Computed values

amorphous In-Ga-Zn oxide (In:Ga:Zn = 3:2:1), O atom (bonded to 3 In and 1 Ga; 3.08 Å from the defect) at an O vacancy with one H 2.3 Å away (charge -1; as H on metal; the missing O was bonded to 2 In and 2 Ga; the metals nearest to the vacant site are In at 1.8 Å, Ga at 2.2 Å, In at 2.4 Å, Ga at 2.4 Å and In at 2.8 Å) by DFT (r2SCAN) (remark: such values missed their lab check; a learned potential made the glass; metals trap two of the electrons, and in HSE06 such forms are almost never as stable as charge +1) => ¹⁷O quadrupole coupling constant (C_Q) 2.07 MHz, quadrupolar asymmetry 0.67
bare zinc-blende ZnS(110), surface Zn atom (bonded to 3 S, and to Cl of the adsorbate; 2.2 Å below the adsorbate-free surface's top heavy atom) beside reacted SiCl4 (split into Cl3Si (on S and Zn) and Cl (on Zn)), coverage 0.82 × 10¹⁴ cm⁻² by r2SCAN on r2SCAN+rVV10 geometries (remark: other products may be lower) => ground-state QTAIM charge of Zn 0.98 e, Bader charge on Zn in the core-hole state, including the charge of the hole 1.48 e
α-quartz GeO2 (space group P3121), vacancy of Ge next to interstitial H, charge 0, spin 1/2, about C1 symmetry, nucleus: O with 2 Ge at 1.74 to 1.75 Å, 2.9 Å from the atom with the most spin by DD-PBE0 on HSE06 geometries => isotropic hyperfine interaction with the oxygen-17 nucleus -7.88 MHz, ¹⁷O anisotropic hfi parameter (A∥ − a)/2 -2.22 MHz, C_Q(¹⁷O) -7.60 MHz, local spin population from Voronoi analysis 0.011 electrons
amorphous In-Ga oxide (In:Ga = 2:1), In atom (neighbours O at 2.14, 2.14, 2.15, 2.17, 2.21 and 2.44 Å; nearest metal Ga at 3.18 Å; 2.62 Å from the defect) at interstitial H (charge +1; as a hydroxyl; nearest metals In at 2.5 Å, In at 2.6 Å, In at 2.8 Å, Ga at 2.8 Å and In at 3.1 Å) by r2SCAN ΔSCF (remark: not checked against measurements; a learned potential made the glass; without the cell's charged background, about 0.2 eV higher per unit of positive charge) => ΔE_B(In 3d) with respect to the pristine-film In average -0.01 eV